{"formula": "H2MnAsO5", "sg": "C2/c, no. 15", "xc": "r2SCAN+rVV10", "remark": "not the ground state", "highest spin moment of any atom [Bohr magnetons]": 3.446}
{"formula": "VIn2O5", "sg": "Cmcm, no. 63", "xc": "DFT (r2SCAN)", "highest spin moment of any atom [Bohr magnetons]": 0.845}
{"formula": "FeNb2O6", "sg": "C2/m", "xc": "DFT-PBEsol", "highest spin moment of any atom [Bohr magnetons]": 3.333, "observed": "FeNb2O6 (Pbcn): ordered moment 3.87 μB (for Fe, 4.2 K)"}
{"formula": "MnCaGe2O7", "sg": "C2, no. 5", "xc": "optB86b-vdW+U", "highest spin moment of any atom [Bohr magnetons]": 3.013}
{"formula": "gadolinium oxide (Gd2O3)", "case": "(0001) film, approximately 12 Å thick, with Se on the outermost O sites", "xc": "DFT-PBEsol", "highest spin moment of any atom [Bohr magnetons]": 6.777}
{"formula": "post-perovskite magnesium metagermanate", "sg": "Cmcm, no. 63", "case": "Mo_Ge, 1 of 6 replaced", "xc": "AK13", "remark": "doubtful: differences from other cells or methods may come from unequal k-meshes, smearings or other settings", "highest spin moment of any atom [Bohr magnetons]": 1.796}
{"formula": "MnSe2O5", "sg": "C2/c", "xc": "DFT (LDA)", "highest spin moment of any atom [Bohr magnetons]": 4.773}
{"formula": "CuRb2Cl2Br2", "sg": "Cmce, no. 64", "case": "(001) surface, film 7.1 angstroms in thickness", "xc": "hybrid DFT (HSE06)", "highest spin moment of any atom [Bohr magnetons]": 0.584}
{"formula": "Ti2WHfO8", "sg": "C222, no. 21", "xc": "HISS", "highest spin moment of any atom [Bohr magnetons]": 0.581}
{"formula": "FeZnPO5", "sg": "P-1, no. 2", "xc": "DFT (r2SCAN)", "highest spin moment of any atom [Bohr magnetons]": 3.944}
{"formula": "CrCuBaTe3", "sg": "P21/m, no. 11", "case": "(010) surface, film 4.2 angstroms in thickness", "xc": "DFT (r2SCAN)", "highest spin moment of any atom [Bohr magnetons]": 3.428}
{"formula": "Al5NiCo2Ru2", "case": "(11-20) film, thickness ≈ 8 Å, indices referred to the ordered cell, Si substituted for the outermost Al", "xc": "HISS", "remark": "doubtful", "highest spin moment of any atom [Bohr magnetons]": 1.670}
{"formula": "K4HClBr2", "sg": "P2/m", "case": "O substituting for Cl, 1 in 4", "xc": "hybrid DFT (HSE06)", "remark": "doubtful: differences from other cells or methods may come from unequal k-meshes, smearings or other settings", "highest spin moment of any atom [Bohr magnetons]": 0.970}
{"formula": "AlCoMn2", "sg": "F-43m, no. 216", "xc": "OFR2", "remark": "doubtful: the moment doesn't fit the electron count, so bands are partly filled on this k-mesh", "highest spin moment of any atom [Bohr magnetons]": 3.453}
{"formula": "VSn2PtS8", "sg": "Cm", "xc": "HSE06+D3(BJ)", "highest spin moment of any atom [Bohr magnetons]": 1.117}
{"formula": "ReCr2O6", "sg": "P42/mnm", "case": "(001) surface, 9.0 Å film", "xc": "DFT-PBEsol", "highest spin moment of any atom [Bohr magnetons]": 2.166}
{"formula": "Ti3W2Zn", "case": "(110) film, about 9 Å thick, with V for the outermost Ti", "xc": "DFT-PBEsol", "remark": "doubtful", "highest spin moment of any atom [Bohr magnetons]": 0.467}
{"formula": "thortveitite-type yttrium disilicate", "case": "Hf_Y, 1 of 6 replaced", "xc": "DFT (LDA)", "remark": "doubtful: differences from other cells or methods may come from unequal k-meshes, smearings or other settings", "highest spin moment of any atom [Bohr magnetons]": 0.200}
{"formula": "CuPtCe2Mg4", "sg": "Pm, no. 6", "xc": "DFT-PBEsol", "highest spin moment of any atom [Bohr magnetons]": 0.740}
{"formula": "IrCs2OCl5", "sg": "Cmcm, no. 63", "case": "(001) surface, film 17.3 angstroms in thickness", "xc": "DFT (LDA)", "highest spin moment of any atom [Bohr magnetons]": 0.944}
{"formula": "Mo3S5Te", "case": "V_Mo^{0} (next to 5 S and 1 Te) in a sheet, simulation box of 27 atoms", "xc": "HSEsol", "highest spin moment of any atom [Bohr magnetons]": 0.325}
{"formula": "MnSc2MgO6", "sg": "R-3, no. 148", "xc": "DFT-PBEsol", "highest spin moment of any atom [Bohr magnetons]": 2.505}
{"formula": "iron(II) tantalate (FeTa2O6)", "sg": "C2/m, no. 12", "xc": "DFT (r2SCAN)", "highest spin moment of any atom [Bohr magnetons]": 3.494, "observed": "FeTa2O6 (P42/mnm): ordered moment 4.08 μB (for Fe)"}
{"formula": "vanadium diselenide (VSe2)", "sg": "Cmce, no. 64", "case": "sheet, 1 monolayer", "xc": "r2SCAN+D3(BJ)", "highest spin moment of any atom [Bohr magnetons]": 1.113}
{"formula": "SrZrO3", "sg": "Pnma", "case": "Bi substituting for Sr, 1 in 8", "xc": "PBE0", "remark": "doubtful: the result may have an error that comes from the set-up or the analysis", "highest spin moment of any atom [Bohr magnetons]": 0.190}
{"formula": "LiOsF6", "sg": "R-3", "xc": "r2SCAN+rVV10", "highest spin moment of any atom [Bohr magnetons]": 2.280}
{"formula": "MnZnGa4O8", "sg": "F-43m", "xc": "DFT (r2SCAN)", "highest spin moment of any atom [Bohr magnetons]": 4.460, "energy of mixing ΔE_mix (reference states: ZnGa2O4 and MnGa2O4, both in space group Fd-3m) [meV atom⁻¹]": 1.298}
{"formula": "CeSeH", "sg": "P63/mmc, no. 194", "xc": "PBEsol+SOC", "highest spin moment of any atom [Bohr magnetons]": 0.833, "largest orbital moment magnitude on any atom [Bohr magnetons]": 0.784}
{"formula": "MoCs2F6", "sg": "P-3m1, no. 164", "case": "Ba_Cs, 1 of 6 replaced", "xc": "r2SCAN+D3(BJ)", "remark": "doubtful: the cell's symmetry or starting geometry may have kept it from a lower structure", "highest spin moment of any atom [Bohr magnetons]": 1.479}
{"formula": "Pb2HfRuO6", "sg": "I4/m", "case": "(100) surface, 11.3 Å film", "xc": "DFT (r2SCAN)", "highest spin moment of any atom [Bohr magnetons]": 1.213}
{"formula": "Mg4VO5", "sg": "I4/m", "case": "(001) surface, 8.5 Å film", "xc": "hybrid DFT (HSE06)", "remark": "not the ground state", "highest spin moment of any atom [Bohr magnetons]": 2.399}
{"formula": "BiCuTlCl6", "sg": "C2, no. 5", "xc": "DFT (LDA)", "highest spin moment of any atom [Bohr magnetons]": 0.464}